Simulation summary

r2SCAN+rVV10 predicts that H adsorbed on clean Rh(111), coverage 16.1 nm⁻² (cell area 0.75 nm²) (remark: from a provisional projection; r2SCAN+rVV10's magnetism here may be an artefact) has a mean ICOHP of the intact back bonds to Rh before the modification (surface Rh bonded to 3 H of the added atoms) of -1.27 eV and a mean ICOHP of the intact back bonds to Rh after the modification (surface Rh bonded to 3 H of the added atoms) of -1.08 eV.